Computed values

Task: estimate the r2SCAN+rVV10 result for a cubic V(110)/rhombohedral BaNiF<sub>6</sub>(11-20) stack.
Answer: minimum distance across the interface d<sub>min</sub> 1.85 Å and interface dipole -2.17 eV

Q: What does r2SCAN meta-GGA give for NbSi<sub>2</sub>/InAlAs<sub>2</sub>(001)?
A: The interface energy E<sub>int</sub> is 1.44 J/m².

Task: estimate the r2SCAN+rVV10 result for a cubic LaBi(100)/orthorhombic Mg<sub>2</sub>SiO<sub>4</sub>(100) stack.
Answer: minimum distance across the interface d<sub>min</sub> 2.58 Å and interface dipole 1.41 eV

Q: What does r2SCAN+rVV10 with HSE06 band edges give for a monoclinic BeP<sub>2</sub>(11-1)/rhombohedral AgScO<sub>2</sub>(11-20) junction?
A: The valence band offset ΔE<sub>v</sub> (positive if lower in AgScO<sub>2</sub>) is 1.88 eV and the conduction band offset ΔE<sub>c</sub> (positive if lower in AgScO<sub>2</sub>) is -0.10 eV.

Task: estimate the r2SCAN+rVV10 result for an orthorhombic CaAg(111)/monoclinic GaTe(20-1) stack.
Answer: minimum distance across the interface d<sub>min</sub> 2.94 Å and interface dipole -0.71 eV

Task: estimate the r2SCAN+rVV10 with HSE06 band edges result for tetragonal CuAl<sub>2</sub>(101)/tetragonal Cu<sub>2</sub>HgGeS<sub>4</sub>(110) (remark: this method failed a lab check: a barrier's change between two metals on one substrate).
Answer: electron barrier height 0.32 eV and hole barrier height 0.76 eV

Q: What does HSE06 hybrid DFT give for C in place of Si at the interface of CoSi2(110) on Si(110) (1.59×10¹⁴ per cm²) (remark: another sort of site lies lower; the contact is strongly strained; a lone dopant may differ; an idealized interface; the same calculation in r2SCAN failed its lab check)?
A: The total energy with the impurity replacing Si in the interior of Si minus that with it at the main interface site is 0.21 eV, the dopant energy on the Si lattice site in the third Si atomic layer from the interface, relative to the primary interface site is 0.15 eV, the E(Si site, 2nd atomic layer of Si) − E(main interface site) is 0.00 eV, the ΔE (interface interstitial minus main interface site) is -0.14 eV and the energy change on moving the impurity from the main interface site to the Si site in the bulk of CoSi<sub>2</sub> is 2.23 eV.

Task: estimate the r2SCAN with hybrid band edges result for the P<sub>0.5</sub>Ti<sub>0.5</sub>O<sub>1.93</sub>N<sub>0.21</sub>/GaN heterojunction (remark: a learned potential made the glass; this method failed a lab check: barrier for electrons).
Answer: conduction-edge offset (P<sub>0.5</sub>Ti<sub>0.5</sub>O<sub>1.93</sub>N<sub>0.21</sub> relative to GaN) 1.716 eV

Q: What does r2SCAN+rVV10 give for a cubic Ge(100)/cubic NiO(100) stack?
A: The interfacial work of separation is 1.03 J/m², the minimum distance across the interface d<sub>min</sub> is 2.36 Å and the interface dipole is 0.16 eV.

Task: estimate the r2SCAN+rVV10 with HSE06 band edges result for a rhombohedral MgB<sub>9</sub>N(10-11)/monoclinic HfS<sub>3</sub>(001) junction.
Answer: valence band offset ΔE<sub>v</sub> (positive if lower in HfS<sub>3</sub>) 0.61 eV and conduction band offset ΔE<sub>c</sub> (positive if lower in HfS<sub>3</sub>) 1.02 eV

Task: estimate the r2SCAN+rVV10 with HSE06 band edges result for orthorhombic Cu<sub>2</sub>GeTe<sub>3</sub>(121)/tetragonal Sr<sub>4</sub>As<sub>2</sub>O(101) (remark: this method failed a lab check: a barrier's change between two metals on one substrate).
Answer: electron barrier height 1.42 eV and hole barrier height 0.33 eV

Task: estimate the r2SCAN+rVV10 result for a cubic BN(111)B/rhombohedral KLaS<sub>2</sub>(0001) stack.
Answer: interfacial work of separation 0.61 J/m², minimum distance across the interface d<sub>min</sub> 1.99 Å and interface dipole 3.98 eV